Within r2SCAN, B2NP (P-4m2) (at 4 GPa) is found to have a volume of 8 Å³/atom.